Within PET-OMAD-S (machine-learned potential), Ag₂CuClBr₂ (P3m1) is found to have a C11 of -173.6 GPa, a C12 of 292.4 GPa, a C13 of 49.63 GPa, a C33 of 75.97 GPa and a C44 of 8.39 GPa. C15 ThMg₂ was studied in PET-OMat-S (machine-learned potential), where its C11 equals 86.43 GPa, its C12 equals 28.24 GPa and its C44 equals -15.01 GPa.